Simulation summary

Formula & Symmetry & Theory & Remark & Result \\
\hline
Ti6In2H & Fm-3m & r2SCAN & - & reflectance (λ = 450 nm) 48 %; reflectance (λ = 550 nm) 55 %; reflectance (λ = 633 nm) 55 %; reflectance (λ = 650 nm) 56 % \\
CeP$_2$Se$_6$ & P4$_2$/m & r2SCAN+rVV10 & - & average volume per atom 28.2 Å^3/atom \\
Heusler YPd2Pb & Fm-3m & r2SCAN & - & yttrium 4d density of states at the Fermi energy per eV per yttrium atom 0.54; palladium 4d density of states at the Fermi energy per eV per palladium atom 0.27; lead 6s density of states at the Fermi energy per eV per lead atom 0.041; lead 6p density of states at the Fermi energy per eV per lead atom 0.57 \\
Sc$_6$C$_2$NS$_3$ & C2/m & r2SCAN & - & position of the reflectivity dip 400 nm; reflectance at the dip 28 % \\
MnHgKBr$_5$ & C2/c & HSE06 & - & computed VBM–CBM gap 2.55 eV \\
YSc2GaC & P4/mmm & r2SCAN & - & computed VBM–CBM gap 0.00 eV \\
Ni$_6$CoW & Fmmm & r2SCAN & - & average volume per atom 11.1 Å^3/atom \\
AlK$_3$Cs$_6$Sb$_4$ & P6$_3$/mmc & r2SCAN+rVV10 & - & VBM-referenced center of mass of the occupied Sb 5s partial DOS -7.76 eV; 5p orbital population per Sb atom (occupied states) 4.6; VBM-referenced center of mass of the occupied Sb 5p partial DOS -0.74 eV \\
RaYCuFeO5 & P4mm & r2SCAN+U shifted to the HSE06 gap & - & energy at which direct absorption first reaches 1 per micrometre 3.19 eV; computed E$_{onset}$ − E$_g$ 0.57 eV; energy at which direct absorption first reaches 10 per micrometre 3.22 eV; direct contribution to the absorption coefficient at 589 nm 0.00 per μm; ideal solar cell efficiency for a 0.5 μm thick absorber with direct absorption only 2.3 % \\
Pd$_4$Zr$_3$Mg & I4/mmm & r2SCAN & - & mean Bader charge on magnesium atoms 1.57 e; mean Bader charge on zirconium atoms 1.52 e; mean Bader charge on palladium atoms -1.53 e \\
Tl2NiMn2O6 & R-3 & r2SCAN+U+rVV10 & - & 6s orbital population per Tl atom (occupied states) 1.6; VBM-referenced center of mass of the occupied Tl 6s partial DOS -4.51 eV; 6p orbital population per Tl atom (occupied states) 0.8; VBM-referenced center of mass of the occupied Tl 6p partial DOS -3.91 eV; 3d orbital population per Ni atom (occupied states) 8.2; VBM-referenced center of mass of the occupied Ni 3d partial DOS -3.30 eV \\
ZrLa$_2$CaAs$_4$ & P2/m & r2SCAN+rVV10 & - & elastic tensor component C$_{46}$ 19.3 GPa \\
Ga$_4$PtMg & Cmcm & r2SCAN & metallic, and in good metals electrons carry most of the heat & K/G 2.98; compressional wave velocity 3.99 km/s; transverse speed of sound 1.92 km/s; average speed of sound 2.16 km/s; Debye characteristic temperature 248 K; minimum lattice thermal conductivity κ$_{min}$ 0.65 W/m-K \\
Co$_4$MnTi$_5$ & P4/mmm & r2SCAN & - & unscreened free-carrier plasma energy ħω_p 3.69 eV; lowest bare plasma energy over all polarisations 3.02 eV; lowest volume plasmon energy E$_p$ 15.93 eV; solar-weighted absorptance of an optically thick sample 47 %; T$_{vis}$ of a 10 nm film 17 %; spectral width of the indefinite-permittivity range 0.00 eV \\
Rh$_3$CaGe$_2$ & P6/mmm & r2SCAN & - & reflectance (λ = 450 nm) 48 %; reflectance (λ = 550 nm) 65 %; reflectance (λ = 633 nm) 66 %; reflectance (λ = 650 nm) 65 % \\
Ta$_2$LaSrO$_3$N$_3$ & P1 & r2SCAN & - & m$_e$* (DOS) 1.2 m0; 300 K effective density of conduction-band states N$_C$ 3.1e+19 cm⁻³; gap to the next-higher conduction band 0.04 eV; hole eff. mass 1.5 m0; m$_{dh}$* 3.3 m0; effective density of states in the valence band at 300 K 1.5e+20 cm⁻³ \\
layered Ti$_3$Li$_2$O$_7$ & - & r2SCAN & - & 3d orbital population per Ti atom (occupied states) 2.0; VBM-referenced center of mass of the occupied Ti 3d partial DOS -2.79 eV; 2p orbital population per O atom (occupied states) 4.9; VBM-referenced center of mass of the occupied O 2p partial DOS -1.98 eV \\
K2BaCr2O8 & R-3m & r2SCAN & - & electric field gradient (EFG) V$_{zz}$ at potassium nuclei -0.99 ×10²¹ V/m²; K-site field-gradient asymmetry parameter 0.00; absolute value of eQV_zz/h at the potassium nucleus 1.45 MHz; highest NQR transition frequency for K 0.723 MHz; electric field gradient (EFG) V$_{zz}$ at barium nuclei -19.8 ×10²¹ V/m²; Ba-site field-gradient asymmetry parameter 0.00 \\
Al$_2$PdCr & P4/mmm & r2SCAN & - & real part of the dielectric constant at a wavelength of 633 nm 7.3; absorptive part ε$_2$ of the complex permittivity for 633 nm light 16 \\
Y$_2$RaF$_8$ & C2/m & r2SCAN & - & average Bader volume of Ra 25.8 Å³; average Bader volume of Y 11.7 Å³; average Bader volume of F 13.7 Å³ \\
UBa$_2$Rb$_3$Se$_6$ & C2/m & r2SCAN+rVV10 shifted to the HSE06 gap & - & refractive index extrapolated to infinite wavelength 2.18; ε$_∞$ 4.74; refractive index n (λ = 589 nm) 2.37; birefringence Δn at long wavelengths 0.076; birefringence at a wavelength of 589 nm 0.114; energy at which direct absorption first reaches 1 per micrometre 2.42 eV \\
AlMg$_3$La$_2$ & R$\bar{3}$m & r2SCAN & - & unscreened plasma frequency 3.77 eV; √⟨v_F²⟩ 4.71 ×10⁵ m/s; resistivity–mean free path product (ρλ) 17.5 ×10⁻¹⁶ Ω m²; lowest Drude plasma frequency 3.29 eV; maximum plasma frequency 4.59 eV; resistivity scaling figure of merit ρλ for the best axis 12.4 ×10⁻¹⁶ Ω m² \\
In$_2$KRbCl$_4$ & P2/m & r2SCAN+rVV10 & - & conduction-band effective mass 0.51 m0 \\
zinc-blende CrN & - & r2SCAN & - & chromium 3d density of states at the Fermi energy per eV per chromium atom 0.46; nitrogen 2p density of states at the Fermi energy per eV per nitrogen atom 0.11 \\